Computed values

SrThO$_{3}$ in R3c, neutral O-site vacancy (V$_\text{O}$) / DFT-r2SCAN / vacancy-induced Δμ$_{tot}$: 0.00 μ_B
CaPtGa$_{4}$ in Cmcm, neutral Ca-site vacancy (V$_\text{Ca}$) / DFT-r2SCAN / vacancy-induced Δμ$_{tot}$: 0.00 μ_B
Li$_{2}$CaO$_{2}$ in P$\bar{3}$m1, neutral O-site vacancy (V$_\text{O}$) / DFT-r2SCAN / vacancy-induced Δμ$_{tot}$: 0.00 μ_B
spinel CdIn$_{2}$Se$_{4}$ in Fd$\bar{3}$m, neutral In-site vacancy (V$_\text{In}$) / r²SCAN+rVV10 / vacancy-induced Δμ$_{tot}$: 1 μ_B
GeSe in Ama2, neutral Se-site vacancy (V$_\text{Se}$) / r²SCAN+D4 / vacancy-induced Δμ$_{tot}$: 0.00 μ_B
Ca$_{8}$Ga$_{2}$As$_{2}$Se$_{7}$ in P$\bar{3}$m1, neutral Se-site vacancy (V$_\text{Se}$) / r²SCAN+rVV10 / vacancy-induced Δμ$_{tot}$: 0.00 μ_B
Ca$_{6}$Cd$_{2}$As$_{2}$S$_{5}$ in R$\bar{3}$m, neutral S-site vacancy (V$_\text{S}$) / r²SCAN+rVV10 / vacancy-induced Δμ$_{tot}$: 0.00 μ_B
GaPaO$_{4}$ in P2/c, neutral O-site vacancy (V$_\text{O}$) / DFT-r2SCAN / vacancy-induced Δμ$_{tot}$: 0.00 μ_B
Ga$_{7}$BN$_{8}$ in Cm, neutral N-site vacancy (V$_\text{N}$) / DFT-r2SCAN / vacancy-induced Δμ$_{tot}$: 1 μ_B
Mn$_{2}$InN in I4/mmm, neutral In-site vacancy (V$_\text{In}$) / DFT-r2SCAN / vacancy-induced Δμ$_{tot}$: 1.37 μ_B
Sc$_{4}$GaTe$_{3}$ in P2/c, neutral Te-site vacancy (V$_\text{Te}$) / DFT-r2SCAN / vacancy-induced Δμ$_{tot}$: 0.00 μ_B
VFeRuAl in F-43m, neutral Fe vacancy / DFT-r2SCAN / vacancy-induced Δμ$_{tot}$: 0.00 μ_B
Ba2SrGe2Si2Se in Ima2, neutral Se vacancy / r²SCAN+rVV10 / vacancy-induced Δμ$_{tot}$: 0.00 μ_B
MgIn$_{3}$SiAs$_{4}$P in C222, neutral Mg-site vacancy (V$_\text{Mg}$) / DFT-r2SCAN / vacancy-induced Δμ$_{tot}$: 0.00 μ_B
Ti$_{7}$Nb$_{2}$N$_{9}$ in Fm$\bar{3}$m, neutral N-site vacancy (V$_\text{N}$) / DFT-r2SCAN / vacancy-induced Δμ$_{tot}$: 0.00 μ_B
SrNd$_{3}$Os$_{4}$Si$_{12}$ in Imm2, neutral Nd-site vacancy (V$_\text{Nd}$) / DFT-r2SCAN (remark: 4f moments left out) / vacancy-induced Δμ$_{tot}$: 0.00 μ_B